elementary step CH3NH* + * → CH2NH* + H* on Rh(111); harmonic transition-state theory on RPBE//rev-vdW-DF2; log₁₀ of the forward rate constant k_f (s⁻¹) at 200 °C: 6.1; log₁₀ of the forward rate constant k_f (s⁻¹) at 300 °C: 7.3; log₁₀ of the forward rate constant k_f (s⁻¹) at 400 °C: 8.1; log10 of the backward rate constant in site⁻¹ s⁻¹ at 300 °C and unit coverages: 7.0